Calculated properties

## LiZr2S4 (C2/m), -1.2% biaxial strain in the (100) plane
DFT (PBEsol) results
cell volume per atom: 19.3 A^3/atom

## In3GaN4 (P3m1)
DFT (PBE) results
cell volume per atom: 14.9 A^3/atom

## SbGa4PAs4 (Cm)
DFT (PBEsol) results
remark: doubtful: it includes the strain energy of another functional's geometry
formation energy per atom: -0.12 eV per atom

## WCrO4 (Cmmm), +1% uniaxial strain along [001]
MACE-MPA-0 (machine-learned potential) results
remark: doubtful: it relaxed to a cell whose proportions differ from the given one's by over 8%
strain energy: 1.105 meV per atom
σ (uniaxial, tension positive): 3.130 GPa

## Sc2FeAlO6 (P4/mmm), at 12 GPa
revTPSS results
magnetic moment per atom: 0.11 μB per atom

## Fe2S3 (R-3c), -0.8% biaxial strain in the (0001) plane
DFT (PBE) results
remark: doubtful
N(E) within ~0.2 eV of EF: 0.460 states/eV per atom

## CaMn2S3 (P-3m1)
DFT (PBE) results
N(E) within ~0.2 eV of EF: 0.351 states/eV per atom
degree of spin polarisation around EF: 38.36 %
highest spin magnetic moment among all atomic sites: 4.204 Bohr magnetons

## Ga2NP (Pm), biaxially strained by +2% in the (100) plane
MACE-MPA-0+D3(BJ) (machine-learned potential) results
strain energy: 5.595 meV per atom
avg. in-plane stress (+ = tension): 2.901 GPa